First-principles data

Within derived from DFT (r2SCAN), TiGeF6 [P213] (start: r²SCAN) is found to have an Eg (r2SCAN starting point of G0W0) of 3.84 eV.
Within derived from DFT (r2SCAN), Cs7Sc4VS12 [P3m1] (start: r²SCAN) is found to have an Eg (r2SCAN starting point of G0W0) of 1.74 eV.
Within derived from DFT (r2SCAN), Cs12GaGe4NbS18 [Cm] is found to have an Eg (r2SCAN starting point of G0W0) of 1.05 eV.
Within DFT (r2SCAN), CrRuP [Pnma] (start: r²SCAN) is found to have an Eg (r2SCAN starting point of G0W0) of 0.13 eV.
Within derived from DFT (r2SCAN), AsRb3S2SeTe [Pnma] (start: r²SCAN) is found to have an Eg (r2SCAN starting point of G0W0) of 1.90 eV.
F13K5Ti2 [Cm] was studied in derived from DFT (r2SCAN), where its Eg (r2SCAN starting point of G0W0) equals 3.31 eV.
Ga2S5V2 [R3m] (start: r²SCAN) was studied in DFT (r2SCAN), where its Eg (r2SCAN starting point of G0W0) equals 0.72 eV.
CdIn6Na8S16Ti [P2/m] (start: r²SCAN) was studied in derived from DFT (r2SCAN), where its Eg (r2SCAN starting point of G0W0) equals 0.93 eV.